Calculated properties

[DFT-PBE] Ge₃Sn₂SiN₈ (Pm): average electron effective mass = 0.21 m₀
[DFT (LDA)] SnSi₄C₅ (Imm2): calculated band gap = 0.90 eV
[DFT-PBEsol] Na₂MgCl₄ (Pbam), (100) surface plane, 17.2 Å film: surface energy σ = 0.34 J m-2
[PBE+D2] B₃P₂Sb (P3m1), (11-20) surface plane, 10.2 Å film (remark: doubtful: it includes the strain energy of another functional's geometry): surface energy σ = 1.47 J m-2
[HSE06+D3(BJ)] ZrTiO4 (Pmn21), (100) surface, 3.9 Å film: electron affinity (EA) = 2.73 eV
[DFT-PBEsol] bcc vanadium, (110) surface plane, 12.6 Å film: surface energy σ = 2.71 J m-2 [observed: V (bcc, Im-3m): mean surface energy = 2.5 J/m²]
[PET-OMat-S+D3(BJ) (machine-learned potential)] Hf₂SSe₃ (P-3m1): polycrystalline shear modulus in the Voigt-Reuss-Hill approximation = 27.45 GPa, Young's modulus E in the Hill approximation = 66.29 GPa, elastic modulus C11 = 121.7 GPa, elastic modulus C12 = 26.64 GPa, elastic modulus C13 = 9.38 GPa, elastic modulus C33 = 46.99 GPa
[r²SCAN+rVV10] LaPd2Sb2 (P4/nmm), (100) surface, 9.4 Å film (remark: doubtful: it includes the strain energy of another functional's geometry): surface energy σ = 1.00 J m-2